DFT results

LDA run on MgZrRh in P4/nmm finished: N(E) within ~0.4 eV of EF = 0.622 states/eV per atom
r2SCAN run on RhMnZr2 in P4/mmm finished: N(E) within ~0.4 eV of EF = 0.385 states/eV per atom
r2SCAN run on Ru10SiGe in C2/m finished: N(E) within ~0.4 eV of EF = 1.010 states/eV per atom, frequency of the highest optical mode at Γ in the computed cell = 258.3 cm⁻¹
LDA run on Sc3SiC in Pm-3m finished: N(E) within ~0.4 eV of EF = 0.420 states/eV per atom
LDA run on CsCl-type AlY finished: N(E) within ~0.4 eV of EF = 0.408 states/eV per atom
optB86b-vdW run on Pd5Hf in P2/m finished: N(E) within ~0.4 eV of EF = 0.546 states/eV per atom
HSE06 run on Y2SbSe in C2/m finished: N(E) within ~0.4 eV of EF = 0.329 states/eV per atom
BEEF-vdW run on Zn2Sc in P-62m finished: N(E) within ~0.4 eV of EF = 0.594 states/eV per atom, E − E(P6/mmm) = 16.47 meV/atom